First-principles data

With r2SCAN+SOC, we obtain for the (010) surface of CrIr5 (space group Cmmm) (5.7 Å film) a net moment of 0.22 μB per atom.
With PBEsol, we obtain for a film with its surfaces parallel to the (112̄0) planes of NbInS₂ (about 8 Å thick, with V for the outermost Nb) a net moment of 0.15 μB per atom.
With PBEsol, we obtain for a (101) film of Fe3Pt2Pd (about 10 Å thick ({301} on the underlying tetragonal axes), with Mn for the outermost Pt) a net moment of 1.93 μB per atom.
Calculations on a (100)-oriented surface of NiCu (space group Pnma, #62) (7.0 Å film) with HSE06 yield a net moment of 0.42 μB per atom.
Calculations on a (110)-oriented surface of RuFeIrSi (space group F4̄3m, #216) (8.3 Å film) with HSE06 yield a net moment of 1.17 μB per atom.
With HSEsol, we obtain for a (101)-oriented surface of W₃Cr₂ (space group P4/mmm, #123) (11.9 Å film) a net moment of 0.34 μB per atom.
Calculations on the (11-20) surface of Co3PdNi2 (space group P-6m2) (5.1 Å film) with HSE06 (remark: doubtful: the run may have ended in a false, metastable or unconverged electronic or spin state) yield a net moment of 1.42 μB per atom.
With r2SCAN, we obtain for Rh₄Co (space group I4/mmm, #139) a net moment of 0.59 μB per atom.
With r2SCAN, we obtain for FeCo4Pt (space group P6/mmm) a net moment of 1.80 μB per atom.
Calculations on a (101) film of Ta3WRu2 (about 9 Å thick ({310} on the underlying cubic axes), with Co for the outermost Ru) with r2SCAN yield a net moment of 0.15 μB per atom.
With mBEEF, we obtain for Lu6IrO12 (space group R-3) a net moment of 0.16 μB per atom.
Calculations on Ti₃MoS₄Se₂Te₂ (space group Cm, #8) with r2SCAN+D3(BJ)-ATM yield a net moment of 0.17 μB per atom.
With PBEsol, we obtain for a (100)-oriented surface of BaLaNiRuO₆ (space group I4̄, #82) (8.3 Å film) a net moment of 0.40 μB per atom.
With SCAN, we obtain for Mn₂Ru₄SbAs (space group P4/mmm, #123) a net moment of 1.00 μB per atom.
Calculations on the (11-20) surface of Nd2O2S (space group P-3m1) (3.9 Å film) with r2SCAN yield a net moment of 1.20 μB per atom.
With HSE06, we obtain for a (101̄0)-oriented surface of TaCrAlC (space group P6₃mc, #186) (10.3 Å film) a net moment of 0.58 μB per atom.